DFT results

| Formula | Symmetry | Case | Theory | Remark | Result |
|---|---|---|---|---|---|
| cubic Cu | Fm-3m | substitutional-interstitial Mg-N pair (Mg on the Cu site), supercell with 108 lattice sites | DFT (r2SCAN) | not checked against measurements | E_bind for the most energetically favourable geometry found (positive if bound) 0.394 eV |
| cubic Al | Fm-3m | substitutional-interstitial Si-O pair (Si on the Al site), 108-site supercell, pair separation 3.29 Å, 2 common host neighbors, O coordinated by 4 Al | PBEsol on rescaled r2SCAN geometries | not checked against measurements; takes r2SCAN's k-mesh correction, which is too large for this functional; may not be converged with the k-mesh | pair binding energy (positive when binding is favorable) 0.022 eV |
| one Co atom on free-standing monolayer 1H-WS2 with two neighbouring empty S columns | - | - | r2SCAN+rVV10 | this method missed its lab check | Eb at the lowest-energy site, relative to the free atom (positive = bound) 3.89 eV; transition-state energy relative to the isolated atom, for passage through the sheet -1.95 eV; energy at the most stable site relative to bulk Co 1.00 eV; saddle-point energy for Co permeation through the sheet, relative to bulk Co 2.94 eV; energy of the most strongly bound site measured from the adatom state on the pristine sheet -1.75 eV; relative energy of the pass-through transition state (zero: adatom on pristine sheet) 0.19 eV |
| one V atom on a free-standing 1H-WS2 monolayer with a top-bottom S vacancy pair at the closest possible separation | - | - | RPBE on r2SCAN+rVV10 geometries | the same calculation in r2SCAN+rVV10 missed its lab check | Eb at the lowest-energy site, relative to the free atom (positive = bound) 3.04 eV; transition-state energy relative to the isolated atom, for passage through the sheet 0.29 eV; energy of the most strongly bound site measured from the adatom state on the pristine sheet -1.49 eV; relative energy of the pass-through transition state (zero: adatom on pristine sheet) 1.83 eV |
| one In atom on suspended single-layer 1T-HfS2 with a closest-spaced pair of V_S, one per face | - | - | RPBE on r2SCAN+rVV10 geometries | the same calculation in r2SCAN+rVV10 missed its lab check | Eb at the lowest-energy site, relative to the free atom (positive = bound) 1.81 eV; transition-state energy relative to the isolated atom, for passage through the sheet 0.31 eV; energy of the most strongly bound site measured from the adatom state on the pristine sheet -0.05 eV; relative energy of the pass-through transition state (zero: adatom on pristine sheet) 2.08 eV |
| isolated Cu atom on suspended defect-free single-layer h-BN, strained 6% biaxially in tension | - | - | HSE06+rVV10 on r2SCAN+rVV10 geometries | the same calculation in r2SCAN+rVV10 missed its lab check | Eb at the lowest-energy site, relative to the free atom (positive = bound) 0.35 eV; transition-state energy relative to the isolated atom, for passage through the sheet 3.63 eV |
| single Zn atom on suspended graphene with a one-ring pore (six C atoms removed) and N substituted at its 6 rim sites | - | - | HSE06+rVV10 on r2SCAN+rVV10 geometries | the same calculation in r2SCAN+rVV10 missed its lab check | Eb at the lowest-energy site, relative to the free atom (positive = bound) 1.59 eV; energy of the most strongly bound site measured from the adatom state on the pristine sheet -1.44 eV |
| one Re atom on free-standing monolayer h-BN with a single B vacancy whose 3 rim atoms are replaced by O | - | - | HSE06+rVV10 on r2SCAN+rVV10 geometries | the same calculation in r2SCAN+rVV10 missed its lab check; a second code binds it more weakly | Eb at the lowest-energy site, relative to the free atom (positive = bound) 0.11 eV |
| Mo single atom + V_S(top) in free-standing 1T-SnS2 monolayer | - | - | HSE06+rVV10 on r2SCAN+rVV10 geometries | the same calculation in r2SCAN+rVV10 missed its lab check; may not be converged | Eb at the lowest-energy site, relative to the free atom (positive = bound) 5.51 eV; energy of the most strongly bound site measured from the adatom state on the pristine sheet -1.98 eV |
| one Pb atom on free-standing pristine hexagonal bilayer SiO2 | - | - | rev-vdW-DF2 on r2SCAN+rVV10 geometries | the same calculation in r2SCAN+rVV10 missed its lab check | Eb at the lowest-energy site, relative to the free atom (positive = bound) 0.25 eV; transition-state energy relative to the isolated atom, for passage through the sheet 1.71 eV |
| one K atom on free-standing monolayer 1H-MoS2 with Nb in place of one Mo | - | - | rev-vdW-DF2 on r2SCAN+rVV10 geometries | the same calculation in r2SCAN+rVV10 missed its lab check | Eb at the lowest-energy site, relative to the free atom (positive = bound) 3.49 eV; transition-state energy relative to the isolated atom, for passage through the sheet 8.11 eV; energy of the most strongly bound site measured from the adatom state on the pristine sheet -1.87 eV; relative energy of the pass-through transition state (zero: adatom on pristine sheet) 9.73 eV |
| one K atom on suspended single-layer h-BN with a 21.8° tilt GB made of 5-7 rings, B-B bonded | - | - | rev-vdW-DF2 on r2SCAN+rVV10 geometries | the same calculation in r2SCAN+rVV10 missed its lab check | Eb at the lowest-energy site, relative to the free atom (positive = bound) 0.49 eV; transition-state energy relative to the isolated atom, for passage through the sheet 7.72 eV; energy of the most strongly bound site measured from the adatom state on the pristine sheet -0.27 eV; relative energy of the pass-through transition state (zero: adatom on pristine sheet) 7.93 eV |
| one Mg atom on a substrate-free 1H-NbS2 single layer with an isolated S vacancy in the upper atomic plane of S | - | - | RPBE on rev-vdW-DF2 geometries | the same calculation in r2SCAN+rVV10 missed its lab check; a site away from the opening is lower | Eb at the lowest-energy site, relative to the free atom (positive = bound) 1.81 eV; energy of the most strongly bound site measured from the adatom state on the pristine sheet 0.63 eV |
| isolated Al atom on free-standing monolayer 1H-MoS2 stretched biaxially by 4%, with two closest-spaced S vacancies on opposite faces | - | - | r2SCAN+rVV10 | this method missed its lab check | Eb at the lowest-energy site, relative to the free atom (positive = bound) 3.65 eV; transition-state energy relative to the isolated atom, for passage through the sheet -2.33 eV; energy at the most stable site relative to bulk Al 0.09 eV; saddle-point energy for Al permeation through the sheet, relative to bulk Al 1.41 eV; energy of the most strongly bound site measured from the adatom state on the pristine sheet -1.46 eV; relative energy of the pass-through transition state (zero: adatom on pristine sheet) -0.14 eV |
| single Ga atom on suspended graphene with a hexavacancy (one C6 ring missing) whose 6 rim atoms are each saturated with one H | - | - | r2SCAN+rVV10 | this method missed its lab check | Eb at the lowest-energy site, relative to the free atom (positive = bound) 1.16 eV; transition-state energy relative to the isolated atom, for passage through the sheet 0.61 eV; energy at the most stable site relative to bulk Ga 1.87 eV; saddle-point energy for Ga permeation through the sheet, relative to bulk Ga 3.64 eV; energy of the most strongly bound site measured from the adatom state on the pristine sheet -0.18 eV; relative energy of the pass-through transition state (zero: adatom on pristine sheet) 1.59 eV |
| one Pt atom on a free-standing 1H-MoS2 sheet with an O impurity on one S site of the upper surface | - | - | HSE06+rVV10 on r2SCAN+rVV10 geometries | the same calculation in r2SCAN+rVV10 missed its lab check | Eb at the lowest-energy site, relative to the free atom (positive = bound) 2.87 eV; transition-state energy relative to the isolated atom, for passage through the sheet 1.56 eV; energy of the most strongly bound site measured from the adatom state on the pristine sheet 0.01 eV; relative energy of the pass-through transition state (zero: adatom on pristine sheet) 4.44 eV |